formula, space group, case, functional, lowest zone-center optical phonon frequency (negative if imaginary) [cm-1]
Ba2PCl, R-3m, +1.5% biaxial strain in the (10-10) plane, PBEsol, 71.66